| crystal | symmetry | case | functional | computed widest DOS gap near the Fermi level EF [eV] | computed HOMO-LUMO energy gap ΔEHL [eV] |
|---|---|---|---|---|---|
| MgCdSSe | Pm | As substituting for S (next to 3 Cd and 1 Mg), 1 in 8 | DFT-HSE06 | 2.185 | 0.000 |